First-principles data

According to HSE06-D3(BJ)//r²SCAN+rVV10, the reaction O-SiHMe(OEt)* + H2O → O-SiHMe(OH)* + EtOH (co-reactant's ligand exchange; following O-H* + SiHMe(OEt)2 → O-SiHMe(OEt)* + EtOH; the grafted Si is bonded to one O of the surface) on SiO2(101) (α-cristobalite, 4.9 single silanols/nm²) (1.63 nm² cell) (remark: r2SCAN+rVV10 missed its lab check on barriers; a higher saddle may lie on the way) has an E(TS) − E(adsorbed reactants) of 1.31 eV, a transition-state energy relative to the separated reactants of 0.54 eV and a reverse activation barrier Ea,r with respect to the adsorbed products of 1.32 eV.
At the LAK on r²SCAN geometries level, an O atom (bonded to 1 Ga and 2 Zn; 3.39 Å from the defect) at interstitial H (charge -1; as a hydroxyl; nearest metals Zn at 2.2 Å, Zn at 2.5 Å, Ga at 2.5 Å, Ga at 2.7 Å and Ga at 2.7 Å) in amorphous Ga-Zn oxide (Ga:Zn = 2:1) (remark: such values missed their lab check; a learned potential made the glass; the structure isn't a minimum in HSE06; metals trap two of the electrons; includes a lasting rearrangement of the glass) shows a ¹⁷O C_Q of 5.49 MHz.
At the r²SCAN level, the recoil ejection of MgF from the surface of initially bare MgO(100) surface with O replaced by 2 F (0.7 per nm²) (kick along the outward normal to the group MgF as a whole with ligands that it shared with its neighbours, which has 4 Mg-O, 1 Mg-F and 1 F-Mg bonds to the surface and whose Mg lies 1.41 Å below the highest atom, 1.41 nm² cell at 0 K) (remark: not checked against measurements) shows an E_removal (neutral MgF to infinite separation, unrelaxed) of 9.16 eV.
At the RPBE level, a single Au adatom at an A step (with a square microfacet) of Mg(0001) (remark: the same calculation in r2SCAN+rVV10 missed its lab check on barriers; the adatom is metastable, as it's lower once it enters or rearranges the surface) shows an activation energy for adatom hopping on the upper terrace of 0.055 eV, an activation energy for adatom hopping along the foot of the step of 0.450 eV, a step-descent barrier by hopping, from the upper step edge of 0.180 eV, an Ehrlich–Schwoebel barrier for hopping (step-descent saddle energy minus terrace saddle energy) of 0.020 eV, a push-out barrier for step descent, from the upper edge of 0.037 eV and an Ehrlich–Schwoebel barrier for exchange (step-descent saddle energy minus terrace saddle energy) of -0.122 eV.
According to HSE06 on r²SCAN+rVV10 geometries, polar orthorhombic (Pca21) HfO2 with Sr on 6.25% of the cation sites and compensating vacancies on 3.12% of the O sites ((111) film at +2% biaxial strain, one quasi-random Hf30Sr2O62 cell, uniform polarization reversal with the polar and spacer layers swapping roles) (remark: not checked against measurements; the polar phase is strongly distorted) has a ferroelectric switching energy barrier of 45.5 meV per formula unit.
At the r²SCAN level, a Ga atom (with a share of the trapped electrons; neighbours O at 1.90, 1.92 and 1.92 Å; nearest metal Ga at 3.08 Å; 1.56 Å from the defect) at an O vacancy with one H 2.6 Å away (charge -1; as H on metal; the missing O was bonded to 2 In and 1 Ga; the metals nearest to the vacant site are Ga at 1.6 Å, In at 1.9 Å, In at 2.0 Å, Ga at 3.6 Å and In at 3.7 Å) in indium gallium oxide (amorphous, 1 In per 1 Ga) (remark: not checked against measurements; a learned potential made the glass; metals trap two of the electrons, and in HSE06 such forms are almost never as stable as charge +1; without the cell's charged background, about 0.2 eV higher per unit of positive charge; with the core hole its sign may differ) shows an initial-state gallium 1s core-electron binding energy minus its mean value in the film without defects of -0.01 eV and a change in the atom's initial-state Ga 1s binding energy on introducing the defect of 0.12 eV.
At the HSE06 level, near-interface H interstitial in HfO2/Ge(001) (1.4 Å into the amorphous HfO2 from interface 2, the lower (001) face of Ge against HfO2, bonded to 1 O at charge +1, bonded to 2 Hf at charge -1, Fermi level at the VBM of Ge, against H2 molecules) (remark: one site in one model; not checked against measurements) shows a formation energy (q = +1) of -1.48 eV.
At the r²SCAN level, Pt on Zn's site in wurtzite ZnO [P63mc] (net spin 1 μB at charge +1 and 0 μB at charge 0) (remark: the spin is unsure; such barriers missed their lab check, and real ones can be far lower) shows a classical electron trapping barrier from configuration-coordinate potential energy curves, defect charge +1 before capture of 0.10 eV, an Eb (Marcus), electron capture, q = +1 of 0.09 eV and a non-radiative hole-capture barrier by Marcus theory, starting from charge state 0 of 0.01 eV.
According to GGA-PBEsol, a single Pt adatom on Ru(0001) under 3% of biaxial tension (remark: not checked against measurements) has a ΔE_hop, easy direction of 0.459 eV.
According to optB88-vdW//rev-vdW-DF2, HCHO* → CH2* + O* on Ir(111) precovered with 2.9 CH2CHCH2/nm² (1.03 nm² cell) (remark: not checked against measurements) has a surface reaction energy ΔE, each adsorbate in its own cell of -0.26 eV.
At the B2GP-PLYP-D3(BJ)//ωB97X-D3(BJ) level, the gas-phase dissociative electron attachment e⁻ + MnCp(C2Me2)(CO) → MnCp(CO)⁻ + MeC≡CMe (C2Me2: 2-butyne) (remark: not checked against measurements; a ground state's spin is unsure; spin-contaminated) shows a reaction threshold energy from thermochemistry at 0 K of 0.84 eV.
At the LAK on r²SCAN geometries level, an H atom (of a hydroxyl; nearest O at 0.996 and 1.51 Å; its O has Zn at 1.93 Å (which has 5 O), In at 2.08 Å (6 O)) at interstitial H (charge +1; as a hydroxyl; nearest metals In at 2.6 Å, In at 2.6 Å, Zn at 2.7 Å, In at 2.8 Å and In at 3.3 Å) in amorphous oxide with a metal composition of In:Ga:Zn = 10:1:1 (remark: such values missed their lab check, which had only other elements; a learned potential made the glass) shows a ²H quadrupole coupling constant C_Q of 0.188 MHz and a quadrupole asymmetry parameter η of 0.09.
At the HSE06 + transition-state theory with r²SCAN prefactors level, H_i in a-In-Ga-Mg-O (In:Ga:Mg = 1:1:1) (154-atom sample no. 4) (remark: a learned potential made the glass; the activation energy is too high, to judge by measurements on In-Ga-Zn oxides) shows a base-10 logarithm of the defect diffusivity in cm²/s at 100 °C in the +1 charge state of -19.9, a base-10 logarithm of the defect diffusivity in cm²/s at 200 °C in the +1 charge state of -15.8, a base-10 logarithm of the defect diffusivity in cm²/s at 300 °C in the +1 charge state of -13.1 and a base-10 logarithm of the defect diffusivity in cm²/s at 400 °C in the +1 charge state of -11.3.
At the r²SCAN level, an O atom (bonded to 1 Ga and 3 Zn at 1.88 to 2.22 Å) in gallium zinc oxide (amorphous, 1 Ga per 1 Zn) (defect-free, quenched sample 5) (remark: such values missed their lab check; a learned potential made the glass; the sign means little, as η is near 1) shows a ¹⁷O C_Q of -3.51 MHz and a quadrupole asymmetry parameter η of 0.91.
According to r²SCAN-D4//ωB97X-D3(BJ), ligand-anion loss from PdF(acac) by dissociative electron attachment in the gas phase, forming acac⁻ and neutral PdF (acac: acetylacetonato) (remark: not checked against measurements) has a reaction threshold energy from thermochemistry at 0 K of 0.50 eV.
According to r²SCAN+rVV10, the etch step (*C)3CH + CH3(g) → (*C)3C• + CH4(g) (CH3• taking H) on diamond(111) with one H on each top C atom (0.88 nm² cell) has a ZPE correction to Ea (adsorbed state → TS) of -0.08 eV, a vibrational zero-point correction to the saddle-point energy relative to the infinitely separated reactants of -0.05 eV, a ZPE(adsorbed reactant state) − ZPE(separated reactants) of 0.03 eV and a ZPE contribution to the overall reaction energy (reactants and products both separated) of 0.06 eV.
According to optB88-vdW//rev-vdW-DF2, the reaction dmap* + HI* → Hdmap* + I* on Cu(111) (Hdmap: 1-dimethylamino-2-propanol, dmap: 1-dimethylamino-2-propoxide) (remark: not checked against measurements) has a surface reaction energy ΔE, each adsorbate in its own cell of -1.27 eV.
At the RPBE on r²SCAN+rVV10 geometries level, an MFM capacitor at V = 0 (film: Pca21 ZrO2 (001), both electrodes: W (110)) (8 cation planes thick, bcc W strained to fit the film, abrupt single-domain model, polarization counted from cubic fluorite, with 1/2 O removed and 1/2 F added for each outermost cation at its top interface, polarized toward the top interface) (remark: not checked against measurements; includes any change in the interface's reconstruction) shows an energy change from the stoichiometric interface (relative to O2 and F2 at 0 K, uncorrected) of 0.26 eV per O replaced.
According to ωB97X-D3(BJ), the gas-phase abstraction Ir(EtCp)(CO)2 + H → Ir(cyclo[C(CHCH3)CHCHCHCH])(CO)2 + H2 has a bond length r(C–H) (reactant 1, reacting bond) of 1.10 Å, a Mayer bond order of the first reactant's reacting carbon–hydrogen bond of 0.94, a Hirshfeld charge q_Ir in reactant 1 of 0.04 e and a C Hirshfeld charge (reaction site, first reactant) of -0.07 e.
At the DD-r²SCAN + one-dimensional multiphonon theory with HSE06 coupling level, the (Se_{As}–V_{As}) defect complex in zincblende GaAs (net spin 1 μB at charge +1 and 0 μB at charge 0) (remark: one charge is never the lowest (negative U); one vibration describes it poorly; from an extrapolated curve; such values missed their lab check badly, and real capture can be far faster) shows a σp (direct multiphonon, 300 K, q = 0) of 7.9e-15 cm².
According to HSE06 ΔSCF on r²SCAN geometries, the (Ca_{Ga}–Ge_{Ga}) defect complex in wurtzite GaN [P6_3mc] (charge 0, atom: N with 1 Ge at 1.83 Å, 2 Ga at 1.93 Å and 1 Ca at 2.25 Å, 1.8 Å from the defect) (remark: such values missed their lab check) has a N 1s core-level shift relative to the perfect crystal of -0.24 eV.
At the RPBE level, diffusion of the interstitial F along the Σ11 (113)[1-10] symmetric tilt grain boundary in fluorite CoSi2 (remark: not checked against measurements; some host atoms leave their sites in the lowest form; not relaxed in its magnetic state) shows a ΔEm ([1-10]) of 2.01 eV, a lowest-direction migration energy relative to bulk of 0.64 eV and a migration barrier in the easiest direction minus the bulk's, plus the segregation energy of -0.91 eV.
At the DD-PBE0 on HSE06 geometries level, the (In_{Hf}–Ta_{Hf}) defect complex in baddeleyite-type HfO2 (charge +1, spin 1/2, about C1 symmetry, nucleus: Hf with 7 O at 2.04 to 2.23 Å, 2.23 Å from the atom with the most spin) shows an atomic spin population (Voronoi partitioning) of -0.012 electrons.
At the r²SCAN+rVV10 level, the band of the wag of NH2 bonded to Hf and Si (the 2nd highest in wavenumber of 3 such; one mode per cell) at the reacting site before the step N-HfCl3* + N2H4 → N-HfCl2(NHNH2)* + HCl (earlier: HfCl4 binds at N-H and loses Cl as HCl) on β-Si3N4(0001) functionalized with NH2 at 6.0/nm² and NH at 6.0/nm² (1.5 nm² cell) (remark: not checked against measurements) shows an infrared intensity I⊥ (per cell, field perpendicular to the surface plane) of 33 km/mol.
According to r²SCAN, substitutional Ga on the Si site at a perfect screw dislocation in Si [Fd-3m] (Burgers vector 1/2⟨110⟩, line along ⟨110⟩, core structure: glide set, reconstructed with a double period, one defect per 15.4 Å of line) (remark: this method missed its lab check) has an Eb to the dislocation (Eb > 0 attractive), EF − E_VBM = 0.21 eV of 0.24 eV and an Eb to the dislocation (Eb > 0 attractive), EF − E_VBM = 0.57 eV of 0.24 eV.
At the r²SCAN level, an O atom (bonded to 1 In and 3 Zn; 1.71 Å from the defect) at interstitial H (charge +1; as a hydroxyl; nearest metals Zn at 2.4 Å, Zn at 2.4 Å, Zn at 2.5 Å, In at 2.7 Å and Zn at 2.7 Å) in amorphous In-Zn oxide (In:Zn = 1:5) (remark: not checked against measurements; a learned potential made the glass; without the cell's charged background, about 0.2 eV higher per unit of positive charge; with the core hole its sign may differ) shows an initial-state oxygen 1s core-electron binding energy minus its mean value in the film without defects of 0.22 eV and a change in the atom's initial-state O 1s binding energy on introducing the defect of -0.07 eV.
According to HSE06+D3(BJ)//r²SCAN+rVV10, the In_2 cluster on a 1T-PtSe2 monolayer (lowest form found, unreacted with the surface) (remark: the same calculation in r2SCAN+rVV10 missed its lab check; the program warned about an electronic state) has an Eb/n relative to isolated adatoms (positive = attractive) of 0.02 eV, an E_(N−1) + E1 − EN (adsorbed clusters and isolated adatom) of 0.05 eV and a per-atom atomisation energy of the adsorbed cluster into gas-phase atoms, leaving the clean slab of 1.85 eV.
According to HSE06 on r²SCAN geometries, an O atom (bonded to 1 In and 3 Zn at 1.94 to 2.23 Å) in amorphous In-Zn oxide (In:Zn = 2:1) (defect-free, quenched sample 6) (remark: such values missed their lab check; a learned potential made the glass) has a ¹⁷O C_Q of -2.27 MHz.
According to GGA-PBEsol, TiO2 [I41/amd] (anatase structure, in shear on (010) along [100], other stresses relaxed) (remark: past the first instability in r2SCAN) has a shear force per unit deformed area at 38.5% shear strain of 19.8 GPa, a shear force per unit deformed area at 42% shear strain of 19.9 GPa and a shear force per unit deformed area at 45.5% shear strain of 19.1 GPa.
According to HSE06 on r²SCAN geometries, an extra Ag atom in amorphous hydrogenated SiC (SiC:H) containing 42% H (mean over cells' lowest sites) (remark: not checked against measurements; the glass is a bond-switching model) has a (+1/0) CTL above the VBM of 1.68 eV and a (0/−1) CTL above the VBM of 1.86 eV.
At the r²SCAN level, Br segregant at the coincidence interface between Cu(111) and β-Si3N4(0001) (one solute atom per 0.50 nm², matched at 9:1 surface cells, rotated by 0°, Si3N4 strained by -0.3% and -0.3%) (remark: not checked against measurements; an idealized interface, with no sites tried inside the Si3N4; may not be fully relaxed; the conductor would break within itself first; the fracture surfaces are metastable) shows a free-surface segregation energy of a solute from a substitutional site in bulk Cu to the Cu fracture surface (negative if bound) of -4.69 eV.
According to HSE06 on r²SCAN geometries, a Ga atom (bonded to 4 O; 3.94 Å from the defect) at an O vacancy (charge 0; the missing O was bonded to 4 In; nearest metals In at 1.6 Å, In at 1.9 Å, In at 2.0 Å, In at 2.7 Å and In at 3.6 Å) in amorphous oxide with a metal composition of In:Ga:Zn = 4:1:1 (remark: such values missed their lab check; a learned potential made the glass) has a ⁷¹Ga C_Q of 21.1 MHz.